At the HSE06+D3(BJ) level, a silicon substitutional on antimony in monoclinic SbAsTe3 (No. 12) (1/6 substitution) shows a computed largest gap near EF of 0.245 eV and a computed occupied-unoccupied gap of 0.000 eV.

At the r2SCAN+rVV10 level, an antimony substitutional on hafnium in rhombohedral HfBa4O6 (No. 167) (1/4 substitution) shows a computed largest gap near EF of 2.415 eV and a computed occupied-unoccupied gap of 0.334 eV.